DFT results

crystal; space group; case; method; result
Ag2CoSnS4; I-4; +0.5% biaxial strain in the (001) plane; DFT (r2SCAN); "lattice constant a 5.795 Å; c-axis lattice parameter 10.76 Å; ρ 4.794 g/cm^3; average nearest-neighbor distance 2.368 Å; distance from cobalt to the closest atom in its first coordination shell 2.279 Å; distance from Co to its farthest first-shell neighbor 2.279 Å"
HfTa2S2Se4; P3m1; -; rev-vdW-DF2; DOS near EF (about ±0.2 eV) 0.627 states/eV per atom
CdHg4SeTe4; Imm2; -; Stillinger-Weber (force field); "G_Hill 16.43 GPa; Young's modulus (Voigt–Reuss–Hill average) 43.85 GPa; VRH Poisson's ratio 0.335; vL (polycrystal) 2.932 km s⁻¹; transverse acoustic velocity vT in polycrystalline form 1.462 km s⁻¹; elastic-constant Debye temperature TD 153.1 K"
NiIr2Se4; C2/m; -; BEEF-vdW; DOS near EF (about ±0.2 eV) 0.825 states/eV per atom